We ran PBEsol on MgWSe4 (P2/c) and found that its compression modulus is 57 GPa.

We ran HSE06 on IrTi (P4/mmm, #123) and found that its density of states N(E) averaged over approximately E_F ± 0.2 eV is 0.581 states/eV per atom, its ⟨v_F⟩ is 5.793 10⁵ m/s and its energy per atom referenced to the Cmmm structure is 55.21 meV atom⁻¹.